DFT results

When ordered WS1.5Se0.5 [P-3m1] is calculated with LDA (remark: doubtful: it includes the strain energy of another functional's geometry), the E − E(P3m1 ordering) is 1.106 meV per atom.

We ran GFN1-xTB (tight binding) on ordered MoS0.5Se1.5 [P-3m1] (P-3m1 site ordering, fraction of unlike pairs = 20%) (remark: doubtful: it relaxed to a cell whose proportions differ from the given one's by over 8%) and found that its E − E(P3m1 ordering) is 1.745 meV per atom.

When Mo1 S1 Se1 [P-6m2] is calculated with GFN1-xTB (tight binding) (remark: doubtful: it relaxed to a cell whose proportions differ from the given one's by over 8%), the E − E(P3m1 ordering) is -4.472 meV per atom.

When S1 Se1 W1 [P-6m2] (P-6m2 site ordering, fraction of unlike pairs = 5%) is calculated with LDA (remark: doubtful: it includes the strain energy of another functional's geometry), the E − E(P3m1 ordering) is 1.060 meV per atom.